First-principles data

Crystal & Symmetry & Functional & Conduction-band effective mass [m₀] \\
\hline
cubic TlAlF$_6$ & Fm$\bar{3}$m, cubic & HSE06 with spin-orbit coupling where it matters, over all directions & 0.57 \\